Computed values

- CdY4La [No. 123]: SevenNet-0 (machine-learned potential) isotropic shear modulus μ (Hill approximation) 5.16 GPa, isotropic Young's modulus in the Voigt–Reuss–Hill (VRH) scheme 14.83 GPa, second-order elastic constant C11 47.62 GPa, second-order elastic constant C12 39.64 GPa, second-order elastic constant C13 35.48 GPa, second-order elastic constant C33 41.88 GPa
- CaO2 [I41/amd]: r2SCAN meta-GGA (remark: doubtful) electronic density of states near the Fermi level (within about 0.2 eV) 0.054 states/eV per atom
- Cd4SSe2Te [No. 115], under 4 GPa: B1WC computed electronic band gap 1.41 eV
- Cs2SnBrCl3I2 [Fmm2], +2% biaxial strain in the (100) plane: SevenNet-0 (machine-learned potential) atomic volume 41.1 Å³/atom
- Ga4As3Bi [No. 215]: DFT-LDA atomic volume 24.2 Å³/atom
- LuBaO6Br [No. 149], under 3 GPa: r2SCAN meta-GGA (remark: without LO-TO splitting) maximum zone-center phonon frequency (no LO-TO splitting) 652 cm-1
- Ag8Mn [No. 139]: SevenNet-l3i5 (machine-learned potential) (remark: not the ground state) compression modulus 99 GPa
- ZnCd2CaSe4 [No. 160], under 4 GPa: DSH+SOC computed electronic band gap 2.31 eV
- CaPbS2 [No. 166]: r2SCAN meta-GGA reciprocal of the direction-averaged inverse hole effective mass 0.345 m0
- MgCaSi2P4 [No. 82]: DFT-LDA (remark: doubtful: it includes the strain energy of another functional's geometry) excess enthalpy over a mechanical mixture of I-42d MgSiP2 and I-42d CaSiP2 46.06 meV/atom
- Rb2SCl6 [Fm-3m], -0.5% uniaxial strain along [111]: DFT (PBEsol) minimum optical phonon frequency ω_min at the Γ point (imaginary modes negative) 53.34 cm-1, average high-frequency dielectric constant 3.751, directionally averaged long-wavelength refractive index 1.937, optical anisotropy Δn (ne − no) 0.006
- GaInV10 [No. 12], -2% (100) biaxial strain: HSE06 hybrid DFT electronic density of states near the Fermi level (within about 0.4 eV) 0.537 states/eV per atom, energy relative to the unstrained structure 12.20 meV/atom, average in-plane stress (σxx + σyy)/2 (tensile > 0) -7.271 GPa